Gd3N2Se [No. 164] by r2SCAN -> elongation of the equilibrium shape 1.06, flatness of the equilibrium shape 1, share of the equilibrium shape on its main form of face 100 %, mean surface energy of the equilibrium shape 0.80 J/m², formation energy of a 5 nm particle -1.709 eV per atom, sphericity of the equilibrium shape 0.81
Fe11Si5 [Pm-3m] by r2SCAN -> elongation of the equilibrium shape 1, flatness of the equilibrium shape 1, mean surface energy of the equilibrium shape 1.977 J/m², formation energy of a 5 nm particle -0.002 eV per atom
ReGa3 [No. 136] by r2SCAN+rVV10 (remark: with most of the surface rearranged) -> elongation of the equilibrium shape 1, flatness of the equilibrium shape 1.05, share of the equilibrium shape on its main form of face 55 %, mean surface energy of the equilibrium shape 1.444 J/m², formation energy of a 5 nm particle 0.136 eV per atom, sphericity of the equilibrium shape 0.93
Y4InS2 [No. 63] by r2SCAN -> elongation of the equilibrium shape 1.13, flatness of the equilibrium shape 1, share of the equilibrium shape on its main form of face 50 %, mean surface energy of the equilibrium shape 0.961 J/m², formation energy of a 5 nm particle -1.331 eV per atom, sphericity of the equilibrium shape 0.90
AgMg2InTe4 [No. 121] by r2SCAN+rVV10 -> elongation of the equilibrium shape 1.03, flatness of the equilibrium shape 1, share of the equilibrium shape on its main form of face 56 %, mean surface energy of the equilibrium shape 0.45 J/m², formation energy of a 5 nm particle -0.547 eV per atom, sphericity of the equilibrium shape 0.92
NbCo2B4 [Immm] by r2SCAN -> elongation of the equilibrium shape 1.06, flatness of the equilibrium shape 1.01, share of the equilibrium shape on its main form of face 58 %, mean surface energy of the equilibrium shape 2.687 J/m², formation energy of a 5 nm particle -0.298 eV per atom, sphericity of the equilibrium shape 0.92
Ta5Mo4Mn [P4/mmm] by r2SCAN -> elongation of the equilibrium shape 1.01, flatness of the equilibrium shape 1, mean surface energy of the equilibrium shape 3.02 J/m², formation energy of a 5 nm particle 0.227 eV per atom, sphericity of the equilibrium shape 0.95
Zn2ScSbO6 [No. 146] by r2SCAN -> elongation of the equilibrium shape 1
SrZn3Ga [No. 107] by r2SCAN -> elongation of the equilibrium shape 1, flatness of the equilibrium shape 1.11, share of the equilibrium shape on its main form of face 51 %, mean surface energy of the equilibrium shape 0.884 J/m², formation energy of a 5 nm particle -0.193 eV per atom, sphericity of the equilibrium shape 0.95
Sc5Te6 [No. 12] by r2SCAN+rVV10 -> elongation of the equilibrium shape 1.01, flatness of the equilibrium shape 1.015, share of the equilibrium shape on its main form of face 61 %, mean surface energy of the equilibrium shape 0.53 J/m², formation energy of a 5 nm particle -1.286 eV per atom, sphericity of the equilibrium shape 0.83
LiSnF5 [No. 15] by r2SCAN -> elongation of the equilibrium shape 1.79, flatness of the equilibrium shape 1.12, share of the equilibrium shape on its main form of face 62 %, mean surface energy of the equilibrium shape 0.31 J/m², formation energy of a 5 nm particle -2.813 eV per atom, sphericity of the equilibrium shape 0.85
Ni2B [No. 140] by r2SCAN -> elongation of the equilibrium shape 1, flatness of the equilibrium shape 1, mean surface energy of the equilibrium shape 2.464 J/m², formation energy of a 5 nm particle -0.125 eV per atom, sphericity of the equilibrium shape 0.96
CaTi2O5 [Pmmn] by r2SCAN -> elongation of the equilibrium shape 1.09, flatness of the equilibrium shape 1.11, share of the equilibrium shape on its main form of face 41 %, mean surface energy of the equilibrium shape 0.917 J/m², formation energy of a 5 nm particle -3.288 eV per atom, sphericity of the equilibrium shape 0.91
MnP-type PdSi [Pnma] by r2SCAN -> elongation of the equilibrium shape 1.13, flatness of the equilibrium shape 1.11, share of the equilibrium shape on its main form of face 20 %, mean surface energy of the equilibrium shape 1.31 J/m², formation energy of a 5 nm particle -0.358 eV per atom, sphericity of the equilibrium shape 0.95
Fe5Si [No. 164] by r2SCAN -> elongation of the equilibrium shape 1, flatness of the equilibrium shape 1, mean surface energy of the equilibrium shape 2.36 J/m², formation energy of a 5 nm particle 0.053 eV per atom, sphericity of the equilibrium shape 0.97
full-Heusler Co2MnGa by r2SCAN -> elongation of the equilibrium shape 1, flatness of the equilibrium shape 1, share of the equilibrium shape on its main form of face 38 %, mean surface energy of the equilibrium shape 2.12 J/m², formation energy of a 5 nm particle -0.037 eV per atom, sphericity of the equilibrium shape 0.98